Crystal & Case & Method & Remark & ω_max(Γ) [cm-1] \\
\hline
WTe2 & sheet, +2% biaxial strain in its plane & PBE & without LO-TO splitting & 236 \\